When 1T-TiSe2 (at 2 GPa) is calculated with LDA (VWN), the average DOS within approximately ±0.2 eV of the Fermi level is 0.331 states/eV per atom and the average vF is 4.493 10⁵ m/s.

We ran vdW-DF-cx on 1T-PtSe2 (+1.2% uniaxial strain along [1-100]) and found that its average DOS within approximately ±0.2 eV of the Fermi level is 0.245 states/eV per atom.

When MoCr2 in Fd-3m is calculated with DFT (PBE), the average DOS within approximately ±0.2 eV of the Fermi level is 1.596 states/eV per atom.

We ran LAK on Co3Pt2Mn in P4/mmm and found that its average DOS within approximately ±0.2 eV of the Fermi level is 0.700 states/eV per atom, its near-EF spin polarization is -46.60 % and its maximum spin magnetic moment on a single atom is 3.148 μ_B.

We ran DFT (PBEsol) on Ir3In in Pm-3m and found that its average DOS within approximately ±0.2 eV of the Fermi level is 1.017 states/eV per atom, its G_VRH is 96.57 GPa, its E_Hill is 259.9 GPa, its elastic tensor component C11 is 353.4 GPa, its elastic tensor component C12 is 243.9 GPa and its elastic tensor component C44 is 141.1 GPa.

When PtPdCo2Ge4 in Pm is calculated with RPBE, the average DOS within approximately ±0.2 eV of the Fermi level is 0.347 states/eV per atom.

When IrCu in P4/mmm (on the lattice of AlCu) is calculated with DFT (PBE), the average DOS within approximately ±0.2 eV of the Fermi level is 1.573 states/eV per atom, the average vF is 3.192 10⁵ m/s, the near-EF spin polarization is -2.69 %, the maximum spin magnetic moment on a single atom is 0.417 μ_B, the intraband plasma frequency ωp (isotropic average) is 6.850 eV and the ωp (basal plane) is 7.174 eV.

When LiPtAuGa in F-43m is calculated with DFT (PBEsol), the average DOS within approximately ±0.2 eV of the Fermi level is 0.327 states/eV per atom, the average vF is 10.12 10⁵ m/s, the elastic tensor component C11 is 126.7 GPa, the elastic tensor component C12 is 139.2 GPa and the elastic tensor component C44 is 42.61 GPa.

We ran r2SCAN meta-GGA on TiNbVN3 in Imm2 (+1.12% shear strain between [100] and [001]) and found that its average DOS within approximately ±0.2 eV of the Fermi level is 0.529 states/eV per atom, its energy relative to the unstrained structure is 0.807 meV/atom and its σ_shear is 2.462 GPa.

When Nb2W3C2N3 in Pm (+3% biaxial strain in the (010) plane, other dimensions held) is calculated with TPSS, the average DOS within approximately ±0.2 eV of the Fermi level is 0.172 states/eV per atom.

We ran DFT (PBE) on PdNiGeSi in Pmn21 and found that its average DOS within approximately ±0.2 eV of the Fermi level is 0.264 states/eV per atom.

We ran PBE+D3(BJ) on AuGaS2 in P3m1 and found that its average DOS within approximately ±0.2 eV of the Fermi level is 0.496 states/eV per atom.

We ran r2SCAN meta-GGA on NiIn4 in I4/mmm and found that its average DOS within approximately ±0.2 eV of the Fermi level is 0.428 states/eV per atom.

We ran RPBE on BAlNSb in Pmc21 and found that its average DOS within approximately ±0.2 eV of the Fermi level is 0.114 states/eV per atom.

We ran optB88-vdW on PtSSe in C2/m (-1.5% uniaxial strain along [001], other dimensions held) (remark: doubtful) and found that its average DOS within approximately ±0.2 eV of the Fermi level is 0.123 states/eV per atom.

When ordered ZnS0.5Se0.5 in R-3m is calculated with DFT (PBEsol), the average DOS within approximately ±0.2 eV of the Fermi level is 0.201 states/eV per atom.